Te_O in monoclinic zirconia (charge +1, spin 1/2, on the O site with 3 Zr at a mean 2.09 Å, about C1 symmetry, nucleus: O with 4 Zr at 2.09 to 2.38 Å, 2.87 Å from the atom with the most spin) was studied in DFT-HSE06 (remark: this charge is never the stable one), where its principal ¹⁷O hyperfine value (smallest in size) equals -6.69 MHz, its principal ¹⁷O hyperfine value (middle in size) equals -6.79 MHz, its principal ¹⁷O hyperfine value (largest in size) equals -12.4 MHz and its core-polarization part of the isotropic ¹⁷O hyperfine coupling equals 1.32 MHz.